First-principles data

Within HSE06@PBE, orthorhombic La2Se2HI (Pmm2) (+2% biaxial (100) strain at constant perpendicular cell length) is found to have a computed E_g^dir of 1.383 eV.

Within HSE06@PBE, La2TaNbO8 (C2) (-2.25% biaxial strain in the (100) plane, other dimensions held) is found to have a computed E_g^dir of 5.938 eV.

Within PBE0, monoclinic Cu2Nb4O11 (C2/m) is found to have a computed E_g^dir of 2.417 eV.

A two-dimensional (2D) nanosheet of CdBiSbTe4 (at the lattice parameters of MnBiSbTe4) was studied in LDA, where its computed E_g^dir equals 0.859 eV.

Within HSE06@PBE, tetragonal Ge2Si (I-4m2) (+2% biaxial (001) strain at constant perpendicular cell length) is found to have a computed E_g^dir of 0.851 eV.

Within rSCAN, TiO2 (Pa-3) (on the lattice of SnO2) is found to have a computed E_g^dir of 1.763 eV. As measured, unstrained TiO2 (anatase, I41/amd) has a smallest direct gap of 3.5 eV.

HfTi3O8 (Pm) (+2% biaxial strain in the (001) plane) was studied in PBE, where its computed E_g^dir equals 2.951 eV.

tetragonal BaPbTi2O6 (P4/mmm) was studied in optB88-vdW, where its computed E_g^dir equals 1.975 eV.

Within r2SCAN, tetragonal Ba2ZrTiO6 (P4/mmm) (uniaxial [110] strain of -1.5%) is found to have a computed E_g^dir of 2.377 eV.

delafossite CuInO2 (R-3m) was studied in HSE06, where its computed E_g^dir equals 2.635 eV.

orthorhombic HfZrO4 (HZO) (Cmmm) was studied in vdW-DF-cx, where its computed E_g^dir equals 3.528 eV.

Within PBEsol, Ga2AlSb3 (Pm) (-1% uniaxial strain along [001]) is found to have a computed E_g^dir of 0.255 eV.

Within HSE06, Cu2S (Pn-3m) is found to have a computed E_g^dir of 2.101 eV. Measurements on Cu2S (γ) find a smallest direct gap of 1.7 eV (film, 300 K, transmission and reflection).

Within PBEsol, monoclinic Sc2InN3 (C2/m) (under +1.5% shear between [001] and [010]) is found to have a computed E_g^dir of 1.401 eV.

monoclinic Ga7P4Sb3 (Cm) (ordered, space group Cm, 52% unlike pairs) was studied in PBEsol (remark: doubtful: the gap is so narrow that the bands may be crossed or inverted), where its computed E_g^dir equals 0.121 eV.

Within HSE06@PBE, orthorhombic BaPbSn2O6 (Amm2) (-1.6% (001) biaxial strain) is found to have a computed E_g^dir of 3.133 eV.